{"compound": "Fe9Ga7", "space_group": "Cmmm", "system": "(010) surface", "method": "DFT (r2SCAN)", "surface energy [J/m2]": 1.50}
{"compound": "GdO", "space_group": "Pnma, orthorhombic", "method": "the learned potential PET-OMATPES, at its own relaxed structure and not DFT's", "volume in a learned potential, at its own relaxed structure [Å³ per atom]": 20.95, "formation energy in a learned potential, at its own relaxed structures [eV per atom]": -2.991, "energy above rivals in a learned potential, at its own relaxed structures [meV per atom]": 122}
{"compound": "Nb3V3S8", "space_group": "Pmm2, orthorhombic", "method": "r2SCAN+rVV10", "density [g/cm³]": 4.88, "energy above competing phases [meV/atom]": 61, "cohesive energy [eV/atom]": 5.61}
{"compound": "Mg3SbAs", "space_group": "P3m1", "method": "HSE06+D3", "calculated least direct gap [eV]": 1.26, "density [g/cm³]": 4.03, "energy above competing phases [meV/atom]": 23}